First-principles data

At the HSE06@PBE level, cristobalite-like boron phosphate shows a computed widest gap near the Fermi level of 9.416 eV and a computed gap between filled and empty levels of 9.416 eV. At the r2SCAN0 level, a neutral gallium vacancy in tetragonal GaAlN2 (P-4m2, #115) (periodic cell with 32 atoms) (remark: doubtful: the cell, or its vacuum, may be too small for this result) shows a computed widest gap near the Fermi level of 2.121 eV, a computed gap between filled and empty levels of 2.121 eV, a net spin moment of the cell of 1 μB and a largest spin moment on one atom of 0.384 μB. At the vdW-DF-cx level, a tungsten dopant on a vanadium site in cubic BiFeV (F-43m, #216) (substitution level 1/8) (remark: doubtful: the moment doesn't fit the electron count, so bands are partly filled on this k-mesh) shows a computed widest gap near the Fermi level of 0.274 eV and a computed gap between filled and empty levels of 0.000 eV. According to r2SCAN, monoclinic AlGa2In2P5 (Cm, #8) has a computed widest gap near the Fermi level of 1.185 eV and a computed gap between filled and empty levels of 1.185 eV. According to PBE+D3, a silicon dopant on a nitrogen site in a sheet of BN (boron nitride) (substitution level 1/16) has a computed widest gap near the Fermi level of 2.461 eV and a computed gap between filled and empty levels of 0.840 eV. According to PBEsol, a lithium dopant on a magnesium site (site 2 of 3) in rhombohedral Zn2Mg5O7 (R-3m, #166) (20% Li doping) has a computed widest gap near the Fermi level of 2.810 eV and a computed gap between filled and empty levels of 0.000 eV. At the PBE0@PBE level, Cs substituting for Rb in RbNaH2 (P4/mmm) (1 in 8) shows a computed widest gap near the Fermi level of 3.537 eV and a computed gap between filled and empty levels of 3.537 eV. At the PBE level, a chlorine dopant on a selenium site (site 2 of 2) in trigonal Zn2SSe (P3m1, #156) (substitution level 1/8) shows a computed widest gap near the Fermi level of 1.518 eV and a computed gap between filled and empty levels of 0.000 eV. According to PBE, a phosphorus dopant on a silicon site in rhombohedral Pt2Ti2GeSi (R3m, #160) (substitution level 1/4) has a computed widest gap near the Fermi level of 0.909 eV and a computed gap between filled and empty levels of 0.000 eV. According to HSE06, a phosphorus dopant on a selenium site (site 1 of 3) in trigonal ZrHf2Se6 (P-3m1, #164) (substitution level 1/24) has a computed widest gap near the Fermi level of 0.245 eV and a computed gap between filled and empty levels of 0.000 eV. According to revTPSS, orthorhombic Al4P3As (Amm2, #38) (-1.2% biaxial strain in the (001) plane) has a computed widest gap near the Fermi level of 1.169 eV and a computed gap between filled and empty levels of 1.169 eV. At the HSE06 level, rhombohedral SnMg2GeO6 (R3, #146) shows a computed widest gap near the Fermi level of 4.939 eV and a computed gap between filled and empty levels of 4.939 eV. According to LDA, neutral oxygen at an interstitial site in trigonal PtSnS2Se2 (P3m1, #156) (periodic cell with 24 atoms) has a computed widest gap near the Fermi level of 0.283 eV and a computed gap between filled and empty levels of 0.283 eV. At the PBE+D3 level, monoclinic AlGa3PAs3 (Pm, #6) shows a computed widest gap near the Fermi level of 1.125 eV and a computed gap between filled and empty levels of 1.125 eV. At the B3LYP level, a selenium dopant on a nitrogen site (site 6 of 8) in monoclinic SnSi5N8 (Pm, #6) (substitution level 1/16) (remark: doubtful) shows a computed widest gap near the Fermi level of 1.329 eV. At the HSE06 level, a neutral Mo-on-W antisite in WMoS3Se (P3m1) (24-atom cell) shows a computed widest gap near the Fermi level of 1.260 eV and a computed gap between filled and empty levels of 1.260 eV.